Simulation summary

[TASK] arsenic vacancy (V_As) close to the interface of indium-terminated InAs(001) with Al2O3, 8.2 Å into the InAs from interface 2, the lower cation-terminated (001) face of InAs against Al2O3, at a site bonded to 4 In (remark: one site in one model; one charge is only metastable; the same calculation in HSE06 missed its lab check): E(+3/+2) − EV, with EV of InAs = -0.04 eV, E(+3/+1) − EV, with EV of InAs = -0.37 eV, E(+2/+1) − EV, with EV of InAs = -0.70 eV, E(+1/0) − EV, with EV of InAs = 0.59 eV